DFT (PBEsol) run on (010) ordered Ga₀.₇₅Al₀.₂₅N surface [Cm], d_slab = 6.3 Å finished: surface energy = 1.98 J/m2
hybrid DFT (HSE06) run on FeCo4Ni [P3m1], (11-20) surface, 4.9 Å film (remark: doubtful: it includes the strain energy of another functional's geometry) finished: surface energy = 1.47 J/m2
SG4 run on (100) MoTi₄C₄ surface [I4/m], d_slab = 13.5 Å (remark: doubtful: it includes the strain energy of another functional's geometry) finished: surface energy = 2.84 J/m2
vdW-DF2 run on (100) ordered Ta₀.₈₇₅Nb₀.₁₂₅ surface [I4/mmm], d_slab = 9.3 Å (remark: doubtful: it includes the strain energy of another functional's geometry) finished: surface energy = 1.97 J/m2
DFT (PBEsol) run on Mg3BN3 [P4/mmm], (110) surface, 10.9 Å film finished: surface energy = 0.80 J/m2
hybrid DFT (HSE06) run on Rh5Pt3 [P4/mmm], (110) surface, 3.8 Å film (remark: doubtful: it includes the strain energy of another functional's geometry) finished: surface energy = 2.40 J/m2
DFT (PBEsol) run on (001) AlAg₂ surface [P4/nmm], d_slab = 12.0 Å finished: surface energy = 1.32 J/m2
DFT (r2SCAN) run on (010) ordered In₀.₂Ga₀.₆Al₀.₂P surface [Cm], d_slab = 7.8 Å finished: surface energy = 0.86 J/m2